According to r²SCAN, the (110) surface of OsSi (space group Pm-3m) has a vacuum work function of 5.10 eV.
At the r²SCAN level, the (1 1 0) Ir2 Ta1 Zn1 surface (space group I4/mmm, tetragonal) shows a vacuum work function of 4.25 eV.
According to r²SCAN, the (0 1 0) Ge2 Mn1 Zr1 surface (space group Pbam, orthorhombic) has a vacuum work function of 3.64 eV.
At the r²SCAN level, the (10-14) Nb7 Rh6 surface (space group R-3m, rhombohedral) shows a vacuum work function of 4.18 eV.
At the r²SCAN level, the (0 0 1) As2 Rh3 Th1 surface (space group C2/m, monoclinic) shows a vacuum work function of 3.06 eV.
At the r²SCAN+rVV10 level, the (1 1 0) Ba1 Rh1 Zn3 surface (space group Imma, orthorhombic) shows a vacuum work function of 3.08 eV.
According to r²SCAN+rVV10, the (102) surface of AgCu2SbTe4 (space group I-42m) has a vacuum work function of 5.20 eV.
According to r²SCAN, the (3-1-21) Au4 La3 surface (space group R-3, rhombohedral) has a vacuum work function of 3.35 eV.
According to r²SCAN+rVV10, the (1 0 0) alpha-Th surface has a vacuum work function of 3.56 eV. As measured, Th (Fm-3m) has a work function of 3.47 eV (mean of literature values).
According to r²SCAN, the (331) surface of Ni2HfGe (space group Fm-3m) (no spin) has a vacuum work function of 4.41 eV.
According to r²SCAN, the (20-21) Be1 Ru3 V2 surface (space group P-3m1, trigonal) has a vacuum work function of 4.31 eV.
According to r²SCAN, the (211) surface of Zr2MoSi2 (space group P4/mbm) has a vacuum work function of 4.13 eV.
According to r²SCAN, the (10-12) B6 Hf2 Y1 surface (space group P6/mmm, hexagonal) has a vacuum work function of 3.69 eV.
At the r²SCAN level, the (116) surface of SrCu2As2 (space group I4/mmm) shows a vacuum work function of 3.81 eV.
At the r²SCAN level, the (11-22) Ge2 Sr1 surface (space group P-3m1, trigonal) shows a vacuum work function of 3.12 eV.
At the r²SCAN level, the (1 0 7) C11b Ti2Pd surface shows a vacuum work function of 3.76 eV.